compound & space group & system & functional & result \\
\hline
Ca2Pd6Si & R-3m & (0001) surface, 15.1 Å film & r2SCAN & density of states within about 0.2 eV of the Fermi level 0.311 states/eV per atom \\
cubic KAg$_{3}$ZrSe$_{4}$ & P$\bar{4}$3m, #215 & - & r2SCAN & volume 30.3 Å³ per atom \\
Pd5Se & C2/m & (010) surface, 8.7 Å film & LDA & work function 5.25 eV \\
trigonal MoN & P3m1, #156 & Co substituting for Mo (CoMo), substituted fraction x = 1/18 & r2SCAN & lattice constant a 2.854 Å; lattice constant c 2.843 Å; mean distance from the doped site to its 6 nearest neighbours 2.237 Å; change in volume per atom -0.474 % \\
tetragonal BaNiGe(101) & P4/nmm, #129 & 11.3 Å thick film & BEEF-vdW & work function 3.32 eV \\
Y5Ge3 & P63/mcm & Ag substituting for Ge, 1 in 12 & PBEsol & density of states within about 0.4 eV of the Fermi level 0.736 states/eV per atom \\
rhombohedral Ba$_{2}$Pt$_{2}$Al & R$\bar{3}$m, #166 & - & r2SCAN+SOC & density of states within about 0.2 eV of the Fermi level 0.679 states/eV per atom \\
cubic KBaHgSb(110) & F$\bar{4}$3m, #216 & 11.6 Å thick film & PET-OMat-S (machine-learned potential) & surface energy 0.29 J/m² \\